First-principles data

Within r2SCAN meta-GGA, a Ga atom (with a share of the trapped electrons; neighbours O at 1.84, 1.87 and 1.88 Å; nearest metal In at 2.63 Å; 5.1 Å from the defect) at interstitial H (charge -1; as a hydroxyl; nearest metals Zn at 2.3 Å, Ga at 2.3 Å, In at 2.6 Å, Ga at 2.7 Å and Ga at 3.2 Å) in amorphous InGaZnO4 (remark: not checked against measurements; a learned potential made the glass; it may ionize in a larger cell; metals trap two of the electrons, and in HSE06 such forms are almost never as stable as charge +1; includes a lasting rearrangement of the glass; without the cell's charged background, about 0.2 eV higher per unit of positive charge; with the core hole its sign may differ) is found to have a Ga 1s BE shift (initial state only) vs. mean Ga BE of the defect-free film of -0.28 eV and an initial-state contribution to the Ga 1s binding energy shift, referenced to the same atom with no defect present of -0.14 eV.